Simulation summary

compound & space group & system & functional & remark & interaction energy of the pair (negative for attraction) [eV] \\
\hline
Ge$_{9}$S$_{9}$AsSe$_{8}$ & - & two-dimensional crystal, far pair & HSE06 & doubtful: it includes the strain energy of another functional's geometry & -1.599 \\
triclinic In$_{3}$Ga$_{9}$Al$_{12}$Ge$_{2}$As$_{22}$ & No. 1 & close pair & r²SCAN & doubtful: the reference from which the result counts may be unsound & -0.401 \\
triclinic Ba$_{4}$BO$_{7}$ & No. 1 & close pair & LC-ωPBE & doubtful: it includes the strain energy of another functional's geometry & 5.285 \\
Ti2TaNbAl10Hg2 & P4mm & middle pair & HISS+SOC & doubtful: it includes the strain energy of another functional's geometry & -0.605 \\
monoclinic Ag$_{4}$Cu$_{4}$PO$_{5}$ & No. 13 & middle pair & LDA & doubtful: it includes the strain energy of another functional's geometry & 0.912 \\
triclinic Ru$_{4}$SeCl$_{9}$Br$_{2}$ & No. 1 & middle pair & rev-vdW-DF2 & doubtful: it includes the strain energy of another functional's geometry & -0.036 \\
triclinic Mg$_{11}$AuZn$_{2}$Ga$_{2}$ & No. 1 & far pair & PBEsol & doubtful: the cell, or its vacuum, may be too small for this result & -0.106 \\
triclinic Fe$_{5}$CoNi$_{2}$ & No. 1 & close pair & HSE06 & doubtful: it includes the strain energy of another functional's geometry & 0.401 \\
triclinic Cd$_{5}$CuZnSTe$_{6}$ & No. 1 & close pair & PBEsol & doubtful: a label or description may not fit the structure that was computed & -0.140 \\
triclinic Cu$_{4}$Zn$_{2}$Sn$_{2}$TeS$_{5}$Se$_{2}$ & No. 1 & close pair & r²SCAN+D3(BJ)-ATM & - & 0.061 \\
Au9Cu8Ag & C2/m & close pair & EAM (force field) & - & 0.033 \\
tetragonal AlPt$_{13}$Pd$_{2}$ & No. 123 & far pair & MACE-MPA-0 (machine-learned potential) & - & -0.043 \\
triclinic Ga$_{2}$Al$_{9}$InP$_{6}$Sb$_{6}$ & No. 1 & close pair & BEEF-vdW & doubtful: it includes the strain energy of another functional's geometry & 0.029 \\
Zn11CdS2Se10 & P1 & middle pair & Stillinger-Weber (force field) & doubtful: the cell, or its vacuum, may be too small for this result & -0.013 \\
trigonal Al$_{2}$In$_{13}$Ga$_{9}$Se$_{24}$ & No. 157 & middle pair & HSE12 & doubtful: it includes the strain energy of another functional's geometry & 0.160 \\
TiIn7As5Sb3 & Cm & middle pair & PBEsol & doubtful: the cells may differ in a second way, such as a distortion that only some of them made, so their differences needn't come from the stated change & 0.215 \\
monoclinic In$_{5}$SnSe$_{6}$ & No. 8 & middle pair & r²SCAN & doubtful & -0.184 \\
monoclinic In$_{12}$Ga$_{3}$Si$_{2}$N$_{13}$ & No. 5 & far pair & HSE06 & doubtful: it includes the strain energy of another functional's geometry & -0.727 \\
HfW2MoSi7As & Amm2 & close pair & WC & doubtful: it includes the strain energy of another functional's geometry & 0.006 \\
trigonal Cd$_{9}$Al$_{2}$Zn$_{13}$O$_{24}$ & No. 143 & far pair & PBEsol & doubtful: the reference from which the result counts may be unsound & 1.038 \\
MgAl11N8As4 & Cm & close pair & OFR2 & doubtful: it includes the strain energy of another functional's geometry & 0.771 \\
tetragonal Nb$_{2}$Si$_{25}$C$_{27}$ & No. 119 & middle pair & PET-OMat-S (machine-learned potential) & - & 0.022 \\
orthorhombic Mg$_{5}$PbNb$_{2}$Ir$_{8}$ & No. 65 & middle pair & mBEEF & doubtful: it includes the strain energy of another functional's geometry & 0.626 \\
rhombohedral Ta$_{4}$BiS$_{7}$ & No. 166 & far pair & r²SCAN & doubtful: it includes the strain energy of another functional's geometry & -0.078 \\
triclinic B$_{24}$C$_{5}$As & No. 1 & close pair & PBEsol & doubtful: the reference from which the result counts may be unsound & 0.500 \\
monoclinic Al$_{4}$GaB$_{7}$P$_{12}$ & No. 8 & close pair & WC & doubtful: it includes the strain energy of another functional's geometry & -0.509 \\
orthorhombic Zr$_{2}$AlFe$_{7}$Au$_{2}$ & No. 35 & close pair & EAM (force field) & - & 0.024 \\
triclinic Nb$_{5}$PdSe$_{8}$ & No. 1 & close pair & PET-OMat-S (machine-learned potential) & - & -0.115 \\
orthorhombic AlPd$_{11}$Sn$_{4}$ & No. 40 & far pair & PBEsol & doubtful & 0.568 \\
monoclinic W$_{4}$Ir$_{4}$MnCo$_{7}$ & No. 8 & close pair & r²SCAN+rVV10 & doubtful: it includes the strain energy of another functional's geometry & 0.260 \\
monoclinic Ga$_{13}$Pb$_{2}$As$_{12}$Sb$_{3}$ & No. 8 & far pair & optB88-vdW & doubtful: it includes the strain energy of another functional's geometry & 0.185 \\
TiV13Co2 & Cm & close pair & HSE06 & doubtful: it includes the strain energy of another functional's geometry & -0.775 \\